{"compound": "added molybdenum atom in amorphous SiO2 with OH/Si = 1/6", "system": "mean of per-cell minimum-energy sites", "method": "HSE06 on r²SCAN geometries", "remark": "not checked against measurements; the glass is a bond-switching model", "ε(3+/2+) − E_v [eV]": 1.34, "ε(2+/+) − E_v [eV]": 2.62, "ε(+/0) − E_v [eV]": 4.13}